Computed values

* monoclinic HfO2(-111) after fluorination to a coverage of 18.3 F/nm², one impact of a neutral 50 eV Xe atom, normal incidence, impact parameter 1.14 Å to F (1.0 Å above the top) and 1.30 Å to Hf (0.5 Å below the top), slab at 0 K: r²SCAN molecular dynamics (remark: not checked against measurements; one trajectory, not a mean) kinetic energy of the reflected Xe 3.15 eV, share of its energy that the reflected Xe keeps 6.3 %, exit angle of the reflected Xe (from the normal) 6 degrees, scattering angle of the reflected Xe (from its incident direction) 174 degrees